{"compound": "NH2* → NH* + H* on a RuSi(110) slab (CsCl type, Ru/Si-terminated) with a preadsorbed Si coverage of 14.4 nm⁻²", "system": "0.97 nm² cell", "method": "rev-vdW-DF2", "remark": "not checked against measurements; the surface itself rearranges", "reaction energy (each species adsorbed separately) [eV]": -0.30}
{"compound": "Ge(111), with one F on each top Ge atom", "system": "etch step H(g) → H (on the site's neighbour Ge), with the surface's Ge-Ge parted (the first reaction of H• near the Ge-Ge back bond of (*Ge)2GeF2; once the site has reacted with 1 F2), 1.25 nm² cell", "method": "r2SCAN+rVV10", "remark": "an adsorbed atom starts beneath the surface", "length of the new Ge-H bond in the product [Å]": 1.53}
{"compound": "beta-Si3N4", "space_group": "P63/m", "system": "Al on Si's site, neutral, 1 unpaired electron, 1e20 defects/cm³, averaged over directions", "method": "r2SCAN + T-matrix and Boltzmann transport", "remark": "this method missed its lab check; leaves out scattering by the defect's spin or reorientation; this method makes the pure crystal's conductivity far too high; sensitive to a small gap between the defect's levels", "lattice thermal conductivity at 300 K (with only the defect's mass change) [W/(m K)]": 205, "lattice thermal conductivity at 300 K (with only the defect's force-constant change) [W/(m K)]": 123}
{"compound": "Si", "system": "B-Bi pair (B_Si–Bi_Si), in its lowest form at each charge", "method": "r2SCAN", "lowest principal value of the elastic dipole (positive if it expands the crystal) (charge 0) [eV]": -1.4, "middle principal value of the elastic dipole (positive if it expands the crystal) (charge 0) [eV]": -1.4, "highest principal value of the elastic dipole (positive if it expands the crystal) (charge 0) [eV]": 0.7}